| Crystal | Space group | Theory | Result |
|---|---|---|---|
| MgCrV(PO4)2F2 | P1 | r²SCAN+U | net magnetization 0.34 T |
| ScNbCo4 | F-43m | DFT (r2SCAN) | net magnetization 0.64 T; spin polarization P at the Fermi energy 12 % |
| Cs2RbCrOF5 | Fmm2 | r²SCAN+U | net magnetization 0.12 T |
| KHg2F7 | Cmmm | DFT (r2SCAN) | net magnetization 0.084 T; spin polarization P at the Fermi energy -18 % |